Computed values

When a (010)-oriented surface of Rb2CuAlAs2 (Ibam) is calculated with HSE06, as a correction to r²SCAN+rVV10, the HSE06 depth of the valence band maximum below the vacuum level is 1.24 eV and the E_vac − E_CBM (HSE06, most stable face) is -0.09 eV.